First-principles data

wurtzite aluminum arsenide (+3% biaxial strain parallel to (0001), zero out-of-plane strain) was studied in DFT (PBE), where its energy relative to the unstrained cell equals 20.78 meV/atom and its mean in-plane stress, positive in tension equals 4.422 GPa.
Within MEAM (force field), face-centered cubic copper (+1.6% biaxial strain parallel to (001), zero out-of-plane strain) is found to have an energy relative to the unstrained cell of 5.404 meV/atom and a mean in-plane stress, positive in tension of 4.404 GPa.